crystal, case, functional, remark, result
asymmetric 40.5° grain boundary (5 -14 3)/(-5 -13 6) (Σ23) in CsCl-type RuAl, -, r2SCAN + Landauer transport, this method missed its lab check on pure metals' clean boundaries; a form of nearly equal energy has another resistance, resistance-area product 1.39 fΩ m²; R̄ (incident from (5 -14 3) grain) 64.7 %; R̄ (incident from (-5 -13 6) grain) 65.5 %; ballistic Landauer conductance per unit area 0.4672 ×10¹⁵ S/m²
native copper oxide modeled as Cu2O(100) with 5.6 bridging OH nm⁻², "MoCl5 adsorbed on a full inhibitor layer of butylphosphonic acid (bound by BuPO3H2 + OH* → PC4H10O3* + H2O; 5.6 per nm²), less one molecule per cell,, 1.43 nm² supercell", r2SCAN+rVV10, "not checked against measurements; its electronic state is in doubt; the adsorbed precursor is ionized, so this holds only at about one per cell; the reference layer relaxed to a lower form", "energy of molecular adsorption, with negative values meaning bound -1.29 eV"
"loss of one H atom from adsorbed CH2CNHC to the Ru(0001) surface, leaving CH2CNC* and H*", -, rev-vdW-DF2, -, "dTS(N-H), breaking bond 1.48 Å; magnitude of the imaginary frequency at the transition state in the rigid-slab approximation 1307 cm-1; Q_ads^TS (Bader, net) -0.92 e; ZPE correction to the forward barrier -0.20 eV"
amorphous In-Ga-Zn oxide (In:Ga:Zn = 5:1:3), "In atom (bonded to 5 O at 2.05 to 2.32 Å), defect-free, quenched sample 1", r²SCAN, "such values missed their lab check, which had only other elements; a learned potential made the glass", ¹¹⁵In quadrupolar coupling constant C_Q 310 MHz; EFG asymmetry parameter η 0.30